| formula | space group | system | theory | result |
|---|---|---|---|---|
| Ta6FeIr | Pm-3 | (211) surface | DFT (r2SCAN) | workfunction 4.11 eV |
| Cs2RbYH5F | I4mm | - | r2SCAN+U ΔSCF, scaled to measurement | estimated lowest 4f→5d absorption energy of Ce³⁺ 2.08 eV |
| Hf$_5$N$_4$ (310) | I4/m | - | DFT (r2SCAN) | surface energy γ 1.76 J m-2 |
| Mg5Tl2In12Si5Sb2As2P20 | C2 | - | DFT (r2SCAN) | formation energy per atom -0.39 eV per atom |
| Rb$_2$NaInBi$_2$ | Ibam | - | r2SCAN+rVV10 | shear modulus of elasticity 10 GPa; tensile modulus 24 GPa |
| Cs$_3$ScAs$_2$ | Ibam | - | DFT (r2SCAN) | formation energy per atom -0.85 eV per atom |
| K$_4$Ba$_{10}$CuNb$_{15}$O$_{50}$ | P2/m | - | DFT (r2SCAN) | atomic volume 15.3 Å3/atom |
| Y$_3$O$_4$ | R$\bar{3}$m | no spin | r2SCAN+rVV10 | atomic volume 13.7 Å3/atom |